Computed values

Cu2MnIn in Fm-3m / DFT (r2SCAN) / net moment: 1.00 μB/atom; vs experiment: saturation moment per atom 0.988 μB (L21, spontaneous magnetisation at 4.2 or 5 K)